Simulation summary

Within r2SCAN + spin-orbit coupling, CB electrons in Ag₅(PO₄)F₂ (No. 38) (remark: The undoped crystal's own electrons and holes change the coefficient by 10 μV/K or more up to 10¹⁹ per cm³ at 600 K and up to 10¹⁹ at 900 K, and the second set's often at heavier doping and lower temperature too. Those values hang on the gap, and on giving electrons and holes the same relaxation time. r2SCAN usually makes a gap too narrow. HSE06 gives these bands a gap of 1.47 eV) is found to have a maximum PF/τ at 300 K of 2.9 ×10¹⁰ W/(m K² s), a maximum PF/τ at 600 K of 8.0 ×10¹⁰ W/(m K² s) and a maximum PF/τ at 900 K of 14 ×10¹⁰ W/(m K² s). Holes in the valence band of Sr₂Sn(Se₄)(OH)₆·6H₂O (No. 2) was studied in r2SCAN + spin-orbit coupling (remark: The undoped crystal's own electrons and holes change the coefficient by 10 μV/K or more up to 10¹⁸ per cm³ at 600 K and up to 10¹⁹ at 900 K, and the second set's often at heavier doping and lower temperature too. Those values, of which some even have their sign reversed, hang on the gap, and on giving electrons and holes the same relaxation time. r2SCAN usually makes a gap too narrow. HSE06 gives these bands a gap of 1.45 eV), where its maximum PF/τ at 300 K equals 7.9 ×10¹⁰ W/(m K² s), its maximum PF/τ at 600 K equals 13 ×10¹⁰ W/(m K² s) and its maximum PF/τ at 900 K equals 14 ×10¹⁰ W/(m K² s).